| formula | system | method | remark | result |
|---|---|---|---|---|
| melt-quenched amorphous GeAsSe (atomic ratio Ge:As:Se = 38:28:34) | - | r²SCAN+rVV10 | a learned potential made the glass; this method failed its lab check; its conductivities tend to be low | harmonic (Allen-Feldman) thermal conductivity at 600 K 0.205 W/mK |
| amorphous La50Zr40Hf10 oxide | - | r²SCAN+rVV10 | a learned potential made the glass | harmonic vibrational heat capacity per unit mass at 500 K 0.415 kJ/(kg K); harmonic vibrational heat capacity per unit mass at 600 K 0.425 kJ/(kg K) |
| melt-quenched amorphous Hf–Si–Al–O–N (26 at.% Hf, 10.9 at.% Si, 1.9 at.% Al, 30.6 at.% O and 30.6 at.% N) | - | r²SCAN+rVV10 | a learned potential made the glass | density 7.84 g/cm^3 |
| amorphous Al2O3 | F on O's site, mean over sites, Fermi level at the valence band's top, against F2 molecules and O2 molecules | HSE06 | this method failed its lab check; a learned potential made the glass | formation energy of the +1 charge state -2.96 eV; formation energy of the 0 charge state 2.45 eV |